Computed values

According to DFT (r2SCAN), cubic Laves phase LuCo2 has a principal component of the electric field gradient at the lutetium site of 0.00 ×10²¹ V/m², a principal component of the electric field gradient at the cobalt site of -3.24 ×10²¹ V/m², a η_Q(Co) of 0.00, an absolute value of the nuclear quadrupole coupling constant of cobalt of 32.9 MHz and a highest ν_NQR(Co) of 7.06 MHz.
According to r²SCAN+rVV10, Na2ZnGeSe4 in I-4 has a principal component of the electric field gradient at the zinc site of 3.64 ×10²¹ V/m², a η_Q(Zn) of 0.00, an absolute value of the nuclear quadrupole coupling constant of zinc of 10.7 MHz, a highest ν_NQR(Zn) of 3.22 MHz, a principal component of the electric field gradient at the germanium site of 2.75 ×10²¹ V/m² and a η_Q(Ge) of 0.00.
According to DFT (r2SCAN), ThCr2Si2-type BaZn2P2 has a principal component of the electric field gradient at the barium site of -1.75 ×10²¹ V/m², a η_Q(Ba) of 0.00, an absolute value of the nuclear quadrupole coupling constant of barium of 9.97 MHz, a highest ν_NQR(Ba) of 4.99 MHz, a principal component of the electric field gradient at the zinc site of -0.31 ×10²¹ V/m² and a η_Q(Zn) of 0.00.
According to DFT (r2SCAN), HfVB3 in Cmcm has a principal component of the electric field gradient at the hafnium site of 7.08 ×10²¹ V/m², a η_Q(Hf) of 0.89, an absolute value of the nuclear quadrupole coupling constant of hafnium of 577 MHz, a highest ν_NQR(Hf) of 113 MHz, a principal component of the electric field gradient at the vanadium site of -4.45 ×10²¹ V/m² and a η_Q(V) of 0.69.
According to DFT (r2SCAN), Ca2AgP in P2_1/m, no. 11 has a principal component of the electric field gradient at the silver site of 15.8 ×10²¹ V/m², a η_Q(Ag) of 0.59, a principal component of the electric field gradient at the phosphorus site of -1.01 ×10²¹ V/m² and a η_Q(P) of 0.59.
At the DFT (r2SCAN) level, Ca2Ni3IrAs4 in P-4m2, no. 115 shows a principal component of the electric field gradient at the calcium site of 0.27 ×10²¹ V/m², a η_Q(Ca) of 0.96, an absolute value of the nuclear quadrupole coupling constant of calcium of 0.271 MHz and a highest ν_NQR(Ca) of 0.052 MHz.
At the DFT (r2SCAN) level, Zr4Rh3Ge in Pm, no. 6 shows a principal component of the electric field gradient at the germanium site of 4.57 ×10²¹ V/m², a η_Q(Ge) of 0.65, an absolute value of the nuclear quadrupole coupling constant of germanium of 21.7 MHz and a highest ν_NQR(Ge) of 3.49 MHz.
According to r²SCAN+U, MgCoP2O7 in P2_1/c, no. 14 has a principal component of the electric field gradient at the magnesium site of 2.37 ×10²¹ V/m², a η_Q(Mg) of 0.09, an absolute value of the nuclear quadrupole coupling constant of magnesium of 11.4 MHz, a highest ν_NQR(Mg) of 3.42 MHz, a principal component of the electric field gradient at the cobalt site of 8.70 ×10²¹ V/m² and a η_Q(Co) of 0.57.
At the r²SCAN+rVV10 level, LiClF in P-1, no. 2 shows a principal component of the electric field gradient at the lithium site of 0.27 ×10²¹ V/m², a η_Q(Li) of 0.10, an absolute value of the nuclear quadrupole coupling constant of lithium of 0.265 MHz, a highest ν_NQR(Li) of 0.133 MHz, a principal component of the electric field gradient at the chlorine site of 54.0 ×10²¹ V/m² and a η_Q(Cl) of 0.02.
According to r²SCAN+rVV10, Ba2Ag2NpS5 in C2/m, no. 12 has a principal component of the electric field gradient at the silver site of 6.79 ×10²¹ V/m², a η_Q(Ag) of 0.28, a principal component of the electric field gradient at the barium site of 7.51 ×10²¹ V/m², a η_Q(Ba) of 0.35, an absolute value of the nuclear quadrupole coupling constant of barium of 42.9 MHz and a highest ν_NQR(Ba) of 21.9 MHz.
According to DFT (r2SCAN), VRuRh4 in Cmmm, no. 65 has a principal component of the electric field gradient at the vanadium site of 0.48 ×10²¹ V/m², a η_Q(V) of 0.46, an absolute value of the nuclear quadrupole coupling constant of vanadium of 0.609 MHz, a highest ν_NQR(V) of 0.128 MHz, a principal component of the electric field gradient at the ruthenium site of -2.96 ×10²¹ V/m² and a η_Q(Ru) of 0.28.
According to r²SCAN+rVV10, Ni2TiS3 in P2_1/m, no. 11 has a principal component of the electric field gradient at the titanium site of -2.50 ×10²¹ V/m², a η_Q(Ti) of 0.62, an absolute value of the nuclear quadrupole coupling constant of titanium of 14.9 MHz and a highest ν_NQR(Ti) of 3.07 MHz.
According to DFT (r2SCAN), Na3AgS2 in Ibam has a principal component of the electric field gradient at the silver site of -22.0 ×10²¹ V/m², a η_Q(Ag) of 0.18, a principal component of the electric field gradient at the sulfur site of 7.03 ×10²¹ V/m², a η_Q(S) of 0.01, an absolute value of the nuclear quadrupole coupling constant of sulfur of 11.8 MHz and a highest ν_NQR(S) of 5.90 MHz.
At the r²SCAN+U level, NaCo(SO4)F·2H2O in P2_1/m, no. 11 shows a principal component of the electric field gradient at the sodium site of -1.09 ×10²¹ V/m², a η_Q(Na) of 0.24, an absolute value of the nuclear quadrupole coupling constant of sodium of 2.73 MHz, a highest ν_NQR(Na) of 1.38 MHz, a principal component of the electric field gradient at the cobalt site of 10.1 ×10²¹ V/m² and a η_Q(Co) of 0.34.
At the DFT (r2SCAN) level, GdPaMn4Si4 in P4/mmm shows a principal component of the electric field gradient at the gadolinium site of -3.54 ×10²¹ V/m², a η_Q(Gd) of 0.81, an absolute value of the nuclear quadrupole coupling constant of gadolinium of 109 MHz, a highest ν_NQR(Gd) of 60.0 MHz, a principal component of the electric field gradient at the manganese site of -1.76 ×10²¹ V/m² and a η_Q(Mn) of 0.65.
According to DFT (r2SCAN), BaZn2Ga2 in P4/nmm has a principal component of the electric field gradient at the barium site of 3.41 ×10²¹ V/m², a η_Q(Ba) of 0.00, an absolute value of the nuclear quadrupole coupling constant of barium of 19.4 MHz and a highest ν_NQR(Ba) of 9.72 MHz.
At the DFT (r2SCAN) level, CaNbVO6 in P-31c, no. 163 shows a principal component of the electric field gradient at the calcium site of -0.74 ×10²¹ V/m², a η_Q(Ca) of 0.00, an absolute value of the nuclear quadrupole coupling constant of calcium of 0.727 MHz, a highest ν_NQR(Ca) of 0.156 MHz, a principal component of the electric field gradient at the niobium site of 2.92 ×10²¹ V/m² and a η_Q(Nb) of 0.00.
At the r²SCAN+rVV10 level, Pr3PtI3 in I4_132, no. 214 shows a principal component of the electric field gradient at the iodine site of 7.03 ×10²¹ V/m², a η_Q(I) of 0.49, an absolute value of the nuclear quadrupole coupling constant of iodine of 117 MHz and a highest ν_NQR(I) of 33.7 MHz.
At the DFT (r2SCAN) level, Hf5Ni2Pt in Ibam, no. 72 shows a principal component of the electric field gradient at the nickel site of 6.04 ×10²¹ V/m², a η_Q(Ni) of 0.43, an absolute value of the nuclear quadrupole coupling constant of nickel of 23.7 MHz and a highest ν_NQR(Ni) of 12.2 MHz.
At the DFT (r2SCAN) level, LiCaInN2 in P2_1/c, no. 14 shows a principal component of the electric field gradient at the lithium site of 0.31 ×10²¹ V/m², a η_Q(Li) of 0.64, an absolute value of the nuclear quadrupole coupling constant of lithium of 0.304 MHz, a highest ν_NQR(Li) of 0.162 MHz, a principal component of the electric field gradient at the calcium site of 1.60 ×10²¹ V/m² and a η_Q(Ca) of 0.68.
At the DFT (r2SCAN) level, Sr2Pd4AgSb3 in P-4m2, no. 115 shows a principal component of the electric field gradient at the strontium site of -0.39 ×10²¹ V/m², a η_Q(Sr) of 0.78, an absolute value of the nuclear quadrupole coupling constant of strontium of 2.85 MHz, a highest ν_NQR(Sr) of 0.451 MHz, a principal component of the electric field gradient at the silver site of 6.14 ×10²¹ V/m² and a η_Q(Ag) of 0.00.
At the DFT (r2SCAN) level, Ag3As2Se4 in C2/c, no. 15 shows a principal component of the electric field gradient at the arsenic site of -12.0 ×10²¹ V/m², a η_Q(As) of 0.42, an absolute value of the nuclear quadrupole coupling constant of arsenic of 90.5 MHz and a highest ν_NQR(As) of 46.6 MHz.
At the DFT (r2SCAN) level, Sr2Ag3In6 in P-62m shows a principal component of the electric field gradient at the strontium site of -0.38 ×10²¹ V/m², a η_Q(Sr) of 0.00, an absolute value of the nuclear quadrupole coupling constant of strontium of 2.83 MHz, a highest ν_NQR(Sr) of 0.471 MHz, a principal component of the electric field gradient at the silver site of -3.51 ×10²¹ V/m² and a η_Q(Ag) of 0.66.
According to r²SCAN+rVV10, BaSc2P2 in P-3m1, no. 164 has a principal component of the electric field gradient at the barium site of -7.46 ×10²¹ V/m², a η_Q(Ba) of 0.08, an absolute value of the nuclear quadrupole coupling constant of barium of 42.6 MHz, a highest ν_NQR(Ba) of 21.3 MHz, a principal component of the electric field gradient at the scandium site of -1.24 ×10²¹ V/m² and a η_Q(Sc) of 0.70.
According to r²SCAN+rVV10, Cs2PdSeS in Imm2, no. 44 has a principal component of the electric field gradient at the cesium site of 8.87 ×10²¹ V/m², a η_Q(Cs) of 0.73, an absolute value of the nuclear quadrupole coupling constant of cesium of 0.735 MHz, a highest ν_NQR(Cs) of 0.149 MHz, a principal component of the electric field gradient at the selenium site of -22.8 ×10²¹ V/m² and a η_Q(Se) of 0.18.
At the r²SCAN+rVV10 level, CH8CuN2O5P2 in C2/c, no. 15 shows a principal component of the electric field gradient at the nitrogen site of -7.71 ×10²¹ V/m², a η_Q(N) of 0.30, an absolute value of the nuclear quadrupole coupling constant of nitrogen of 3.81 MHz, a highest ν_NQR(N) of 3.15 MHz, a principal component of the electric field gradient at the copper site of -18.4 ×10²¹ V/m² and a η_Q(Cu) of 0.09.
According to DFT (r2SCAN), Li7Cu2N3 in R-3m, no. 166 has a principal component of the electric field gradient at the copper site of -10.9 ×10²¹ V/m², a η_Q(Cu) of 0.00, an absolute value of the nuclear quadrupole coupling constant of copper of 58.2 MHz and a highest ν_NQR(Cu) of 29.1 MHz.
At the r²SCAN+U level, FeSc2TiO6 in P1 shows a principal component of the electric field gradient at the iron site of 16.3 ×10²¹ V/m², a η_Q(Fe) of 0.14, a principal component of the electric field gradient at the titanium site of 2.08 ×10²¹ V/m², a η_Q(Ti) of 0.49, an absolute value of the nuclear quadrupole coupling constant of titanium of 12.4 MHz and a highest ν_NQR(Ti) of 2.60 MHz.
According to DFT (r2SCAN), Na2YIrO6 in P2_1/c, no. 14 has a principal component of the electric field gradient at the sodium site of -0.68 ×10²¹ V/m², a η_Q(Na) of 0.08, an absolute value of the nuclear quadrupole coupling constant of sodium of 1.70 MHz, a highest ν_NQR(Na) of 0.850 MHz, a principal component of the electric field gradient at the yttrium site of 1.93 ×10²¹ V/m² and a η_Q(Y) of 0.68.
At the DFT (r2SCAN) level, LiEuBS3 in Pnma, no. 62 shows a principal component of the electric field gradient at the lithium site of 0.155 ×10²¹ V/m², a η_Q(Li) of 0.88, an absolute value of the nuclear quadrupole coupling constant of lithium of 0.150 MHz, a highest ν_NQR(Li) of 0.084 MHz, a principal component of the electric field gradient at the europium site of -3.43 ×10²¹ V/m² and a η_Q(Eu) of 0.54.
According to DFT (r2SCAN), La2YCuS5 in Pnma, no. 62 has a principal component of the electric field gradient at the yttrium site of 1.62 ×10²¹ V/m², a η_Q(Y) of 0.32, a principal component of the electric field gradient at the copper site of -1.83 ×10²¹ V/m², a η_Q(Cu) of 0.44, an absolute value of the nuclear quadrupole coupling constant of copper of 9.75 MHz and a highest ν_NQR(Cu) of 5.03 MHz.
According to DFT (r2SCAN), BaIn4Ga2 in Cmmm, no. 65 has a principal component of the electric field gradient at the barium site of 1.47 ×10²¹ V/m², a η_Q(Ba) of 0.60, an absolute value of the nuclear quadrupole coupling constant of barium of 8.38 MHz, a highest ν_NQR(Ba) of 4.44 MHz, a principal component of the electric field gradient at the gallium site of -1.01 ×10²¹ V/m² and a η_Q(Ga) of 0.80.